| compound | space group | case | theory | remark | result |
|---|---|---|---|---|---|
| zinc-blende gallium(III) arsenide | - | antisite Ga on the As sublattice (Ga_As), net magnetization 0 μB (q = 0), 1 μB (q = -1) | DFT-r2SCAN | the spin is unsure; such barriers missed their lab check, and real ones can be far lower | classical capture barrier from the configuration-coordinate curves (electron capture at charge 0) 0.37 eV; Marcus capture barrier (electron capture at charge 0) 0.99 eV; Marcus capture barrier (hole capture at charge -1) 0.06 eV |
| hafnium zirconate | No. 7 | O-site C (C_O), 2Hf+2Zr-coordinated O site (mean 2.19 Å), net spin polarization 0 μB in the +2 charge state and 1 μB in the +1 charge state, +1 state taken in its metastable configuration | HISS | it has rearranged away from the named sites; one charge is never the lowest (negative U); from an extrapolated curve; such barriers missed their lab check, and real ones can be far lower | classical capture barrier from the configuration-coordinate curves (electron capture at charge +2) 0.03 eV |